First-principles data

the gas-phase dissociation Cu(nacnac)(C2H4) → Cu(C2H4) + nacnac, nacnac: N,N'-dimethyl-2,4-pentanediiminato by B2GP-PLYP-D3(BJ)//ωB97X-D3(BJ) (remark: not checked against measurements; spin-contaminated) → bond dissociation energy at 0 K 5.11 eV
gas-phase dissociation V(NtBu)F3 → VF3 + NtBu by ωB97M-V//ωB97X-D3(BJ) (remark: not checked against measurements) → bond dissociation energy at 0 K 3.36 eV
gas-phase dissociation Al(EtCp)Me2 → Al(EtCp)Me + CH3 by CCSD(T)//ωB97X-D3(BJ) (remark: not checked against measurements) → bond dissociation energy at 0 K 3.29 eV
the gas-phase dissociation FeBr(CO)3 → Fe(CO)3 + Br by CCSD(T)//ωB97X-D3(BJ) (remark: not checked against measurements; some of this molecule's thresholds have a large triples correction; a ground state's spin is unsure; spin-contaminated) → bond dissociation energy at 0 K 3.11 eV